DFT results

Calculations on ordered SrBr₁.₇₅Cl₀.₂₅ (space group Pm) with TM yield a ΔH_mix relative to SrBr₂ (Pnma) and SrCl₂ (Pnma) of 3.486 meV per atom.